Simulation summary

r2SCAN meta-GGA run on CaAg2SiS4 (I222, orthorhombic) finished: largest Pockels coefficient = 2.36 pm/V, largest n3r = 33.2 pm/V, largest n3r over the permittivity along the field = 1.98 pm/V
r2SCAN meta-GGA run on MgGaON (Pca21, orthorhombic) finished: largest Pockels coefficient = 1.23 pm/V, largest n3r = 10.7 pm/V, largest n3r over the permittivity along the field = 1.29 pm/V
r2SCAN and r2SCAN+rVV10 run on AgGaGeSe4 (I-4) finished: largest Pockels coefficient = 5.98 pm/V, largest n3r = 128 pm/V, largest n3r over the permittivity along the field = 12.6 pm/V
r2SCAN and r2SCAN+rVV10 run on half-Heusler LiMgBi (F-43m, cubic) finished: largest Pockels coefficient = 4.50 pm/V, largest n3r = 137 pm/V, largest n3r over the permittivity along the field = 9.60 pm/V, refractive index = 3.123
r2SCAN meta-GGA run on Sc3InS6 (scandium indium sulfide) (R3, rhombohedral) finished: largest Pockels coefficient = 1.27 pm/V, largest n3r = 26.5 pm/V, largest n3r over the permittivity along the field = 1.34 pm/V
r2SCAN meta-GGA run on ZnAlPSe (R3m, rhombohedral) finished: largest Pockels coefficient = 1.85 pm/V, largest n3r = 32.9 pm/V, largest n3r over the permittivity along the field = 3.49 pm/V
r2SCAN meta-GGA run on Al10Si2O19 (Pm) finished: largest Pockels coefficient = 0.86 pm/V, largest n3r = 3.58 pm/V, largest n3r over the permittivity along the field = 0.60 pm/V
r2SCAN and r2SCAN+rVV10 run on Ga2AlAsSe3 (Cm) finished: largest Pockels coefficient = 3.20 pm/V, largest n3r = 63.4 pm/V, largest n3r over the permittivity along the field = 6.51 pm/V
r2SCAN meta-GGA run on FeAsP (Pmn21) finished: largest Pockels coefficient = 0.89 pm/V, largest n3r = 84.9 pm/V, largest n3r over the permittivity along the field = 2.84 pm/V
r2SCAN meta-GGA run on LaTiSbO6 (P312, trigonal) finished: largest Pockels coefficient = 3.82 pm/V, largest n3r = 34.5 pm/V, largest n3r over the permittivity along the field = 1.53 pm/V
r2SCAN meta-GGA run on SrAg2F8 (strontium silver fluoride) (I422, tetragonal) finished: largest Pockels coefficient = 0.85 pm/V, largest n3r = 3.54 pm/V, largest n3r over the permittivity along the field = 0.73 pm/V
r2SCAN and r2SCAN+rVV10 run on KB5O6(OH)4·2H2O (Aea2, orthorhombic) finished: largest Pockels coefficient = 1.10 pm/V, largest n3r = 3.35 pm/V, largest n3r over the permittivity along the field = 0.75 pm/V
r2SCAN and r2SCAN+rVV10 run on In2S3 (indium sulfide) (I41md, tetragonal) finished: largest Pockels coefficient = 2.54 pm/V, largest n3r = 23.0 pm/V, largest n3r over the permittivity along the field = 3.56 pm/V
r2SCAN meta-GGA run on MgAu2(SO4)4 (Fdd2, orthorhombic) finished: largest Pockels coefficient = 1.14 pm/V, largest n3r = 8.16 pm/V, largest n3r over the permittivity along the field = 1.24 pm/V
r2SCAN and r2SCAN+rVV10 run on MgCd4S5 (magnesium cadmium sulfide) (R3m, rhombohedral) finished: largest Pockels coefficient = 3.13 pm/V, largest n3r = 36.0 pm/V, largest n3r over the permittivity along the field = 4.34 pm/V
r2SCAN and r2SCAN+rVV10 run on Ag2CdSiTe3S (Cm) finished: largest Pockels coefficient = 9.33 pm/V, largest n3r = 225 pm/V, largest n3r over the permittivity along the field = 20.1 pm/V
r2SCAN and r2SCAN+rVV10 run on Se2O2F2 (C2, monoclinic) finished: largest Pockels coefficient = 21.2 pm/V, largest n3r = 223 pm/V, largest n3r over the permittivity along the field = 20.2 pm/V
r2SCAN meta-GGA run on LaScO2S (P4mm, tetragonal) finished: largest Pockels coefficient = 5.73 pm/V, largest n3r = 56.3 pm/V, largest n3r over the permittivity along the field = 5.33 pm/V
r2SCAN and r2SCAN+rVV10 run on ZnBeTe2 (zinc beryllium telluride) (P-4m2, tetragonal) finished: largest Pockels coefficient = 1.79 pm/V, largest n3r = 35.8 pm/V, largest n3r over the permittivity along the field = 3.83 pm/V
r2SCAN meta-GGA run on Ba4Hf3TiO12 (barium hafnium titanium oxide) (Amm2, orthorhombic) finished: largest Pockels coefficient = 5.65 pm/V, largest n3r = 53.1 pm/V, largest n3r over the permittivity along the field = 1.45 pm/V